Calculated properties

Compound; Space group; Method; Result
Pr2GaIrO6; P21/c; the study of doping limits (r2SCAN, against HSE06's band edges); "VBM-referenced Fermi energy at the hole-doping limit -1.56 eV; E_CBM − E_pin for n-type doping 2.05 eV"
FeNiAl2; Fm-3m; r²SCAN; K_0 150 GPa